{"compound": "monoclinic MoVF8", "space_group": "P2_1/c", "method": "r2SCAN+U+rVV10", "formation energy [eV/atom]": -2.84}
{"compound": "orthorhombic GaCu3O3", "space_group": "Immm", "method": "DFT (r2SCAN)", "formation energy [eV/atom]": -0.88}
{"compound": "orthorhombic SnSrC", "space_group": "Cmcm", "method": "DFT (r2SCAN)", "formation energy [eV/atom]": -0.52}
{"compound": "Al2TiTe5", "space_group": "P21/m", "method": "r2SCAN+rVV10", "formation energy [eV/atom]": -0.60}
{"compound": "monoclinic TaScO3S", "space_group": "P2_1/c", "method": "r2SCAN+rVV10", "formation energy [eV/atom]": -3.01}
{"compound": "Cu2Mn3Te4", "space_group": "Pna21", "method": "DFT (r2SCAN)", "formation energy [eV/atom]": -0.36}
{"compound": "monoclinic TaCrScO7", "space_group": "C2/m", "method": "r2SCAN+rVV10", "formation energy [eV/atom]": -2.67}
{"compound": "tetragonal BeYBO4", "space_group": "I-4", "method": "DFT (r2SCAN)", "formation energy [eV/atom]": -3.14}